Calculated properties

Within SevenNet-l3i5 (machine-learned potential), HfZrCN (P3m1) is found to have a lowest ω_opt(Γ) (< 0 if imaginary) of 152.4 cm^-1.